| compound | symmetry | method | result |
|---|---|---|---|
| Tl₂HgReCl₈ | P1̄ | r2SCAN+rVV10 | minimum Hg–Cl interatomic distance 2.30 angstrom; minimum Re–Cl interatomic distance 2.36 angstrom; minimum Tl–Cl interatomic distance 3.11 angstrom |
| IrTeCl₂ | C2/m | DFT-HSE06 | calculated energy gap 1.86 eV |